First-principles data

Crystal & Space group & System & Functional & Result \\
\hline
PuNi3 & R-3m & Au substituting for Ni (site 1 of 3), 11.1% Au & rVV10 & electronic density of states near the Fermi level (within about 0.4 eV) 1.970 states/eV per atom; spin polarization ratio near the Fermi energy 67.83 %; net magnetic moment of the simulation cell (spin only) 14.58 Bohr magnetons; highest spin magnetic moment among all atomic sites 4.646 Bohr magnetons \\
MgAg$_{3}$Ga$_{3}$ & R$\bar{3}$, #148 & - & DFT-PBEsol & electronic density of states near the Fermi level (within about 0.4 eV) 0.241 states/eV per atom \\
Y$_{2}$PtZn$_{5}$ & P2$_{1}$/m, #11 & - & DFT-HSE06 & electronic density of states near the Fermi level (within about 0.4 eV) 0.407 states/eV per atom \\
SiC & Imm2, #44 & - & AM05 & electronic density of states near the Fermi level (within about 0.4 eV) 0.202 states/eV per atom \\